Calculated properties

We ran TASK on r2SCAN+rVV10 geometries on a shorted FeCAP made of (001)-oriented Pca21 Hf<sub>0.5</sub>Zr<sub>0.5</sub>O<sub>2</sub> and W(110) electrodes (8 cation monolayers of ordered alloy, misfit taken up by straining the bcc W, abrupt interfaces, no domain walls, 1/6 ML of O added at the top interface (ML = one per outermost cation), downward polarization referred to cubic fluorite) (remark: not checked against measurements) and found that its out-of-plane electric field in the film (negative if it opposes the polarization) is 1.7 MV/cm.

When a shorted capacitor of tetragonal (P4mm) BaTiO3 (001) between SrO-ended SrRuO3(001) electrodes (9 cation planes thick, ending in TiO2, cubic perovskite SrRuO3 strained to fit the film, abrupt single-domain model, polarity named as it started) is calculated with LDA on r2SCAN+rVV10 geometries (remark: not checked against measurements; the film is so thin that its interfaces distort its middle; the film lost most of its polarization as it relaxed), the out-of-plane electric field in the film (negative if it opposes the polarization) is -0.5 MV/cm.

When a shorted capacitor of polar (Pca21) Hf0.5Zr0.5O2 (001) between Mo(110) electrodes (8 cation planes thick, ordered alloy, bcc Mo strained to fit the film, abrupt single-domain model, polarization counted from cubic fluorite, with 1/2 O added and 1/2 H added for each outermost cation at its top interface, polarized toward the top interface) is calculated with r2SCAN+rVV10 (remark: not checked against measurements), the out-of-plane electric field in the film (negative if it opposes the polarization) is -0.7 MV/cm.